DFT results

## NiSi<sub>0.5</sub>Ge<sub>0.5</sub>(010)/Si<sub>0.5</sub>Ge<sub>0.5</sub>(001) interface with Te substituted for Ge or Si, impurity sheet density 1.62×10¹⁴ cm⁻²
r2SCAN meta-GGA results
remark: a nearly equal site gives another shift; a lone dopant may differ; an idealized interface; this method failed its lab check
segregation energy (from the interior of NiSi0.5Ge0.5): -0.69 eV
partition energy (inside NiSi0.5Ge0.5 less inside Si0.5Ge0.5): -0.52 eV
shift of the electron barrier (doped less clean): -0.30 eV